Simulation summary

[GGA-PBEsol] Rb4ZrSe4 in P-43m, -1% biaxial strain in the (110) plane (remark: doubtful): CBM effective mass = 0.44 m0
[r²SCAN] RbAuSe in Cmcm, No. 63, +4.5% biaxial strain in (001), no Poisson relaxation: strain energy per atom = 12.65 meV atom⁻¹, mean in-plane stress (negative in compression) = 1.172 GPa
[GGA-PBE] VCr₂AlO₆ in R3, No. 146, biaxial ε∥ = +2%, (0001) plane (remark: not the ground state): maximum site-projected spin moment = 2.471 μ_B, strain energy per atom = 9.142 meV atom⁻¹, mean in-plane stress (negative in compression) = 7.406 GPa
[DFT-LDA] Co₂Pd in P3̄m1, No. 164, biaxial ε∥ = -0.75%, (0001) plane: length of lattice vector a = 2.545 Å, unit-cell edge length c = 6.173 Å, density = 10.76 g cm⁻³, nearest-neighbor distance averaged over all atoms = 2.425 Å, shortest Pd nearest-neighbour distance = 2.545 Å, longest Pd bond length in the first coordination shell = 2.612 Å
[GGA-PBE] CoAgSn2 in Pmn21: enthalpy of formation = 0.1 eV per atom
[GGA-PBE] Hf₃S₄Se₂, freestanding sheet, uniaxial strain εyy = +0.5%, y in-plane and ⊥ shortest lattice vector (remark: doubtful): CBM effective mass = 0.41 m0
[MACE-MPA-0+D3(BJ) (machine-learned potential)] LaYAl₂O₆ in P4/mmm, No. 123, at p = 10 GPa: volume = 10 Å³ per atom
[PET-OMAD-S (machine-learned potential)] Ta₃V in P2/m, No. 10, biaxial ε∥ = +0.8%, (001) plane: strain energy per atom = 0.830 meV atom⁻¹, mean in-plane stress (negative in compression) = 0.975 GPa